DFT results

At the r2SCAN level, Mo4B (Cmcm) shows a heat of formation of -0.19 eV atom⁻¹.

According to r2SCAN, Al2GaMnAs4 (I-42m) has a heat of formation of -0.42 eV atom⁻¹.

According to SCAN, AlSiTe3 (P-31m) has a heat of formation of -0.29 eV atom⁻¹.

At the r2SCAN level, Sc2Ir (Fd-3m) shows a heat of formation of -0.81 eV atom⁻¹.

At the r²SCAN+U+rVV10 level, VCrF8 (Cmcm) shows a heat of formation of -2.85 eV atom⁻¹.

At the r2SCAN level, Lu2Ta5V3Fe20 (I-4m2) shows a heat of formation of -0.04 eV atom⁻¹.

According to r2SCAN, WMoN4 (P63/mmc) has a heat of formation of -0.21 eV atom⁻¹.

According to r2SCAN, Sr3PtC2 (R3m) has a heat of formation of -0.21 eV atom⁻¹.

According to r²SCAN+U+rVV10, CoCuGeO4 (Imma) has a heat of formation of -1.41 eV atom⁻¹.

According to r²SCAN+rVV10, ZnNi2MoP3 (Pm) has a heat of formation of -0.47 eV atom⁻¹.

At the r2SCAN level, Rh2Ti3 (P4/mmm) shows a heat of formation of -0.66 eV atom⁻¹.

According to r2SCAN, TiSi3 (P2_1/c) has a heat of formation of -0.34 eV atom⁻¹.

According to r2SCAN, RhScLiSb (F-43m) has a heat of formation of -0.94 eV atom⁻¹.

At the r2SCAN level, MnLiSe2 (I4_1/amd) shows a heat of formation of -1.02 eV atom⁻¹.

According to r2SCAN, GaZrAg2 (Pmma) has a heat of formation of -0.33 eV atom⁻¹.

According to r²SCAN+U, K4Fe12O21H2 (C2/m) has a heat of formation of -1.66 eV atom⁻¹.